Simulation summary

gaseous Sb(CF3), name: (trifluoromethyl)antimony by CCSD(T)//ωB97X-D3(BJ) (remark: not checked against measurements) → vertical IP 9.07 eV, adiabatic ionisation energy 9.09 eV, vertical electron affinity (VEA) 1.72 eV, adiabatic electron affinity E_ea 1.82 eV, anion vertical electron detachment energy (VEDE) 1.88 eV
the reaction NH* + O* → OH* + N* on Mo(110) by RPBE//rev-vdW-DF2 (remark: not checked against measurements) → reaction energy relative to isolated adsorbed species, without coadsorbate interactions 0.91 eV
fluorite CeO2, La dopant on a Ce site (La_Ce) by DFT-HSE06 → nearest-neighbour La–O distance, charge state +3 2.35 Å, distance of the La atom from the lattice site, charge +3 0.06 Å, nearest-neighbour La–O distance, charge state +2 2.36 Å, distance of the La atom from the lattice site, charge +2 0.05 Å, nearest-neighbour La–O distance, charge state +1 2.39 Å, distance of the La atom from the lattice site, charge +1 0.05 Å
amorphous InGaZnO_x (In/Ga/Zn molar ratio 1/3/2), O atom (neighbours Ga at 1.95 Å (which has 5 O), Zn at 1.96 Å (4 O), Zn at 2.00 Å (4 O), In at 2.20 Å (5 O)), sample 3, generated by quenching, no defect introduced by r2SCAN ΔSCF (remark: not checked against measurements; a learned potential made the glass) → E_B(O 1s) − ⟨E_B(O 1s, defect-free film)⟩ 0.06 eV
Ge(NH2) + F channel of gas-phase GeF(NH2) dissociation by r2SCAN-D4//ωB97X-D3(BJ) (remark: not checked against measurements) → 0 K bond dissociation energy 5.49 eV
tetragonal W5Si3 in I4/mcm, tetragonal, random substitution of silicon by tungsten, Si-site fraction 17%, overall site fraction 6.2/100 by DFT-PBEsol → shortest Si–Si distance 2.43 Å, shortest Si–W distance 2.40 Å, shortest W–W distance 2.42 Å
the bcc Mo(110) / 2 atomic planes of rock-salt TiN(001) / bcc Mo(110) junction, listed from the bottom up, matched at 7:5:7 surface cells, strained by up to 2.6%, each crystal's close-packed rows turned from the last one's by 9° then 9° by DFT-r2SCAN (remark: an idealized interface) → interfacial interlayer distance at the lower Mo/TiN interface 2.14 Å, minimum Mo-N distance at the interface between the lower Mo and the TiN 2.11 Å, minimum Mo-Ti distance at the interface between the lower Mo and the TiN 2.53 Å
Ru(0001), with a quarter layer of O in hcp hollows (2×2), surface O atom (bonded to 3 Ru, and to Mo of the adsorbate; 0.2 Å above the adsorbate-free surface's top heavy atom) beside reacted Mo(C6H6)2 (split into C6H6Mo (on O and Ru) and C6H6 (with no bond to the surface)), coverage 0.99 per nm² by PBEsol ΔSCF on r2SCAN+rVV10 geometries (remark: its lab check passed, but had no case like this; other products may be lower) → O 1s binding energy (referenced to the Fermi level, calibrated to one measured line) 531.06 eV
SiH3SiH bound to the Si-terminated (210) face of TiSi (unit cell with b < c < a) by r2SCAN+rVV10//rev-vdW-DF2 (remark: the same calculation in rev-vdW-DF2 missed its lab check) → formation energy referenced to gas-phase SiH4 and H2 -1.24 eV
bismuth-doped silicon (Fd-3m) with a substitutional dopant concentration of 3.9×10²⁰ cm⁻³ (0.781 at.%), neutral dopants in a periodic supercell, undoped r2SCAN lattice parameters, without SOC by DFT-r2SCAN (remark: not checked against measurements) → rigid-band E_F − E_CBM of the pure host at equal electron concentration 0.163 eV, rigid-band density of states at the Fermi level of the undoped host at the same electron concentration 4.4e+21 per eV per cm³
RP-type layered perovskite Sr2TiO4, (001) film clamped to the lattice of LaNiO3, space group I4/mmm, the ideal Ruddlesden-Popper cell's axes a ≤ b, single domain at 0 K and fixed strain by r2SCAN+rVV10 with PBEsol's Born charges and ε∞ (remark: this method missed its lab check) → mean zero-frequency dielectric permittivity ε(0) 36.0, static out-of-plane permittivity 21.5, ε_a(0) 43.3, b-axis static dielectric constant 43.3, static k value in the c direction 21.5
aqueous reaction with reactants H2O2 and Si(GeH3)2(SiH3)(SiH2OH) and products H2O and Si(GeH3)2(SiH3)(OSiH2OH), non-ionized species at 1 mol·L⁻¹ in pure water, solvent not modeled explicitly by r2SCAN-D4/SMD//B3LYP-D4 (remark: checked against only a few measurements) → Δ_rG(25 °C) -488.9 kJ/mol
hydroxylated hexagonal La2O3(0001) surface with 10.0 OH/nm², reaction O-Hf(NEtMe)3* + H2O → O-Hf(NEtMe)2(OH)* + HNEtMe (co-reactant's ligand exchange; following O-H* + Hf(NEtMe)4 → O-Hf(NEtMe)3* + HNEtMe; the grafted Hf is bonded to one O and one OH of the surface), surface supercell of 1.20 nm² by rev-vdW-DF2//r2SCAN+rVV10 (remark: not checked against measurements) → adsorption energy prior to reaction, negative for binding -0.78 eV, net reaction energy including product desorption, from separated reactants to separated products -0.52 eV, reaction energy excluding product desorption (separated reactants to adsorbed products) -1.04 eV, energy required to desorb the gaseous product 0.51 eV
GaAs (F-43m) with C on 3.7% of the As sites (8.1×10²⁰ cm⁻³), periodic array of neutral dopants, at the undoped r2SCAN lattice, no spin-orbit coupling by LAK on r2SCAN geometries (remark: not checked against measurements) → hole–dopant coupling strength (RMS matrix element × cell volume, Δk = 0.64 Å⁻¹, 0.34 eV from the VBM) 11 eV Å³
amorphous InGaZnO4 (cooled at 3 K/ps), Ga atom (bonded to 5 O; 3.14 Å from the defect) at an O vacancy holding two H (charge +2; as one H on metal and a hydroxyl; the missing O was bonded to 3 In and 1 Zn; nearest metals In at 2.1 Å, In at 2.1 Å, In at 2.6 Å, Zn at 2.7 Å and Ga at 3.2 Å) by DFT-r2SCAN (remark: such values missed their lab check; a learned potential made the glass; the sign means little, as η is near 1) → C_Q(⁷¹Ga) -16.7 MHz, electric field gradient asymmetry parameter 0.90
rutile SnO2 in P42/mnm, Ru on Sn's site by r2SCAN with HSE06 band edges → highest thermodynamically stable charge state 2 e, lowest stable charge state q 0.00 e
gaseous IrF6, name: iridium hexafluoride by PBE0-D3(BJ)//ωB97X-D3(BJ) (remark: not checked against measurements; includes a large, rough spin-orbit shift) → vertical electron affinity (VEA) 5.36 eV, adiabatic electron affinity E_ea 5.61 eV, anion vertical electron detachment energy (VEDE) 5.95 eV
Mg-doped polar orthorhombic ZrO2 (Pca2₁) with Mg on 3.12% of cation sites and charge-compensating vacancies on 1.56% of O sites, film orientation (111), -2% biaxial strain, Zr31MgO63 simulation cell, one quasi-random structure by r2SCAN+rVV10 → Born effective charge Z* of Mg (average) 2.27 e, Born effective charge Z* of Zr (average) 5.34 e, Born effective charge Z* of O (average) -2.66 e
R-type H-MoTe2 homobilayer with AbA BcB registry, layers pressed together at 8 GPa, registry given from bottom to top, anions as capital letters by rev-vdW-DF2 (remark: not checked against measurements) → valence band maximum with respect to the top-surface vacuum level -4.419 eV, E_C − E_vac,top -4.187 eV
monoclinic HfO2 in P2_1/c, monoclinic, O self-interstitial (O_i), M_tot = 0 μ_B at q = 0, M_tot = 1 μ_B at q = -1 by DFT-HSE06 (remark: one charge is never the lowest (negative U)) → mass-weighted displacement ΔQ between charge states 0 and -1 6.52 amu^½ Å, maximum atomic displacement between charge states 0 and -1 0.99 Å
cubic LiRuGa2 in Fm-3m, cubic, r2SCAN lattice parameters and atomic positions by LAK → ρλ at constant λ 8.79 ×10⁻¹⁶ Ω m²
RuCpEt(CO)2 adsorbed on amorphous SiO2 with 2.1 OSiMe3 and 2.1 OH per nm², molecular adsorption, coverage 0.69 nm⁻² by RPBE-D3//r2SCAN+rVV10 (remark: not checked against measurements; one small patch, and a learned potential made the glass; the surface is metastable, as it has a lower form) → E_ads (negative for stable adsorption) -0.74 eV
a free-standing (110) film of 6 cation layers cut from tetragonal (P42/nmc) ZrO2, indexed on a 3.6 × 3.6 × 5.2 Å cell, with 1 H2O taken up on each face per 26 Å² cell by PBEsol on r2SCAN+rVV10 geometries (remark: not checked against measurements; it may have no barrier to the lower form; sensitive to the arrangement of H; only metastable) → unsigned vacuum potential jump ΔV_vac between opposite faces 0.08 eV
an isolated pair of neutral Ne and Ni atoms, lowest electronic state found, head-on collision, by centre-of-mass energy by scalar-relativistic PBE0 (remark: not checked against measurements) → minimum approach distance at an energy of 1000 eV 0.4082 Å, minimum approach distance at an energy of 3000 eV 0.2655 Å
MgSiO3 (amorphous), reaction Mg-O + H2O → Mg-OH + H-O of one molecule with one Mg-O bond, at one 1.97 Å bond picked for a low transition state and for a low product, with the attacked Mg bonded to 4 O, and the leaving O to 1 Si and 2 Mg at angles of 91° and 141° to the bond by transition-state theory on r2SCAN+rVV10 (remark: not checked against measurements; a learned potential made the glass; other bonds change too; may be several orders of magnitude too high; the search is unsure in glasses with a metal; rough, as the saddle's unstable mode wasn't resolved; the attacked bond doesn't fully break; a higher saddle may lie on the way; no tunnelling or back reaction) → log10(k/s⁻¹) at 25 °C, with the molecule already next to the bond -1.1, log10(r/s⁻¹) for the per-bond rate r at 25 °C and an equilibrium gas pressure of 1 bar -1.1
gas-phase dissociation n-C5H12⁺ → CH3CHCH2CH2CH3 + H⁺, parent molecule: pentane by ωB97M-V//ωB97X-D3(BJ) (remark: not checked against measurements) → D(0 K) 7.60 eV
GaN with dual cation substitution by Mg (8.33%) and Nb (4.17%) in the layered-hexagonal (h-BN-type) phase, layers held planar, σ = 0, single SQS configuration, Ga42Mg4Nb2N48 by r2SCAN+rVV10 → volume per cation 22.45 Å^3, c-to-a ratio 1.399
amorphous SiN:H network in which H makes up 20% of the atoms (Si44N62H26 cell), reaction Si-N + H2O → Si-OH + H-N of one molecule with one Si-N bond, at a typical 1.8 Å bond making Si–N–Si angles of 113° and 140°, target Si bonded to 4 N, leaving N to 3 Si by rev-vdW-DF2 on r2SCAN+rVV10 geometries (remark: not checked against measurements; the glass is a bond-switching model; includes a lasting rearrangement of the glass) → reactant complex energy with respect to the isolated molecule and the empty glass -0.23 eV
2H-MoS2, Cr at an interstitial site (Cr_i) by r2SCAN+rVV10 with HSE06 band edges (remark: a lower state may be missing; a charge may not be stable; such peaks were too low in GaN) → photoluminescence peak energy for radiative recombination of a conduction-band electron with the defect in charge state +2 1.20 eV
AlN (wurtzite), Mg content 25% and Ti content 25% of cation sites, cell and ions relaxed to zero stress, one Al24Mg12Ti12N48 SQS cell, single ferroelectric domain by r2SCAN+rVV10 → frozen-ion piezoelectric constant e33 -0.60 C/m², internal-strain contribution to the piezoelectric constant e33 2.69 C/m², clamped-ion elastic modulus C33 365 GPa
amorphous Ga-Zn-O with Ga:Zn = 5:1, O atom (bonded to 4 Ga; 3.10 Å from the defect) at interstitial H (charge +1; as a hydroxyl; nearest metals Ga at 2.3 Å, Ga at 2.4 Å, Zn at 2.4 Å, Ga at 2.7 Å and Ga at 2.8 Å) by DFT-r2SCAN (remark: such values missed their lab check; a learned potential made the glass) → ¹⁷O quadrupole coupling constant (C_Q) 2.62 MHz, electric field gradient asymmetry parameter 0.69
Cu2O(100) with 5.6×10¹⁴ cm⁻² bridging OH (copper native oxide model), full inhibitor layer of ethanol (bound by EtOH + OH* → C2H5O* + H2O), surface cell area 1.43 nm², 5.6 molecules nm⁻² by r2SCAN+rVV10 (remark: this method missed its lab check on layers' densities and losses) → average energy change of the reaction per molecule -0.20 eV, re-adsorption reaction energy of the least strongly bound molecule -0.21 eV